First-principles data

Q: What does r2SCAN, from the Fermi surface give for BaHf4S8 in #160?
A: The average plasma frequency is 2.92 eV.

Task: estimate the DFT-r2SCAN result for Ba2LaAsO6 in #225.
Answer: electronic dielectric constant 4.20, frequency of the lowest Γ-point optical mode 68 cm^-1, highest zone-centre phonon wavenumber with the longitudinal-optical (LO) correction 737 cm^-1 and average polar-mode frequency ⟨ω⟩ 149 cm^-1

Q: What does DFT-r2SCAN give for HfHg in #123?
A: The maximum on-site magnetic moment is 0.38 μ_B, the saturation magnetisation μ_0M_s is 0.16 T, the magnitude of the spin polarisation of the Fermi-level density of states is 26 % and the min(E_non-FM) − EFM is 7 meV per magnetic atom.

Q: What does DFT-r2SCAN give for PtSe2 in #227?
A: The net magnetization is 0.00 μB per atom.

Q: What does rev-vdW-DF2 give for Zr2Te3I in #156?
A: The formation energy is -0.87 eV/atom.

Task: estimate the DFT-r2SCAN result for RbPtTl in P21/m.
Answer: formation energy -0.23 eV/atom

Task: estimate the DFT-HSE06 result for Tl2NiMnO6 in P21/c.
Answer: volume per atom 10.9 Å3/atom

Task: estimate the r2SCAN+rVV10 result for TiIrGa in #194.
Answer: density ρ 11.75 g/cm3, E_compound − E_competing phases 100 meV per atom, cohesive energy 5.94 eV/atom and DOS at the Fermi level 0.42 per eV per atom

Task: estimate the DFT-r2SCAN result for SrGa2AsH2 in #5 (spin-unpolarized).
Answer: volume per atom 18.9 Å3/atom

Q: What does a thermal average over PBEsol's bands (fitted to HSE06's) give for LiSmS2 in #166 (carriers: both)?
A: The electron conductivity effective mass (HSE06) is 0.446 m_e and the conductivity effective mass of holes from the HSE06 band structure is 0.888 m_e.

Q: What does r2SCAN+rVV10 give for ZrIBr in #11?
A: The E_compound − E_competing phases is 31 meV per atom.

Q: What does DFT-r2SCAN give for TiP2OS6 in #43?
A: The formation energy is -0.90 eV/atom.